DFT results

| crystal | theory | remark | result |
|---|---|---|---|
| deprotonation of aqueous [Mo(NH3)(H2O)5]³⁺ to give [Mo(NH3)(OH)(H2O)4]²⁺ and H⁺ | ωB97M-V/C-PCM//B3LYP-D4 with no outer waters and a literature proton hydration energy | the same calculation in ωB97M-V/SMD missed its lab check | acid dissociation exponent at 25 °C -7.6 |
| aqueous-phase deprotonation step [Ni(OH)2(H2O)4] → [Ni(OH)3(H2O)3]⁻ + H⁺ | ωB97M-V/SMD//B3LYP-D4 with 12 explicit outer waters | this method missed its lab check; the method's mean absolute error on like measurements is 1.6 log units | acid dissociation exponent at 25 °C 11.0; standard reaction free energy ΔG° at 25 °C 62.7 kJ/mol |